First-principles data

YCo₂B₂ (No. 139) was studied in PBEsol, where its elastic shear modulus equals 117 GPa and its Young modulus equals 280 GPa.
Zr₂CN (No. 166) was studied in r2SCAN, where its elastic shear modulus equals 180 GPa and its Young modulus equals 435 GPa.
Within r2SCAN, ScAlF6 (R-3) (temperature: 300, grain: 20) is found to have a c-axis κ_lat at 300 K from first-principles Boltzmann transport (r²SCAN) of 6.70 W m-1 K-1.
Within r2SCAN+rVV10, the (210) surface plane of CdSeS (No. 198) is found to have a surface energy σ of 0.57 J/m².
CaGeSBr (No. 164) was studied in r2SCAN+rVV10, where its net magnetization equals 0.00 μ_B/atom.
Within TASK, CuPt-ordered InGaP₂ is found to have a calculated difference between the minimum direct gap and the fundamental gap with the TASK functional of 0.00 eV.
Within r2SCAN, Ti2O3 (Immm) is found to have a mass density of 4.54 g/cm^3, an energy above the convex hull of competing phases of -17 meV/atom, a cohesive energy Ec of 6.74 eV atom⁻¹ and a density of states at the Fermi level of 0.50 per eV per atom. In experiments on Ti2O3 (R-3c), the cohesive energy is 6.641 eV per atom (heats of formation). In experiments on Ti2O3 (hexagonal, R-3c), the density is 4.6 g/cm³ (theoretical density).
Co₁₃Ga₃ (No. 38) was studied in r2SCAN, where its mass density equals 8.92 g/cm^3, its cohesive energy Ec equals 4.37 eV atom⁻¹ and its density of states at the Fermi level equals 0.46 per eV per atom.
Within HSE06, HfGeO₄ (No. 65) is found to have a calculated minimum vertical gap between the valence and conduction bands of 3.37 eV and a bandgap calculated with spin–orbit coupling (SOC) of 3.37 eV.
Within r2SCAN, TiNb₄MoSn₂ (No. 115) is found to have a bulk modulus B of 170 GPa.
La₄O₅Te (No. 164) was studied in r2SCAN, where its formation enthalpy equals -3.43 eV atom⁻¹.
Within r2SCAN+rVV10, Nd₃Bi₂O₂ (No. 139) is found to have a mass density of 8.46 g/cm^3, an energy above the convex hull of competing phases of 100 meV/atom and a density of states at the Fermi level of 0.36 per eV per atom.